Calculated properties

* triclinic RbAsSe2 (P-1, #2): DD-r²SCANH with spin-orbit coupling excess of the least direct gap over the band gap by DD-r2SCANH 0.20 eV
* tetragonal AgTlNa2Br4 (P4/mmm, #123): r2SCAN (remark: without LO-TO splitting) top optical phonon 121 cm-1
* tetragonal OsTc2WHf2 (P4/mmm, #123): PBEsol resistivity at 300 K of a square wire 8 nm wide 24.2 μΩ cm
* rhombohedral ordered YBr1.5Cl1.5 (R3, #146): r²SCAN+rVV10 highest vibration at Γ, without the longitudinal shift 264 cm⁻¹, strongest Raman line between 120 and 400 cm⁻¹ 192 cm⁻¹, scattering efficiency of the strongest Raman line between 120 and 400 cm⁻¹ 131.2 10⁻⁹ per cm and steradian, scattering efficiency of all the Raman lines between 120 and 400 cm⁻¹, longitudinal ones aside 186.9 10⁻⁹ per cm and steradian, share of the strongest Raman line between 120 and 400 cm⁻¹ in the spectrum's area 36 %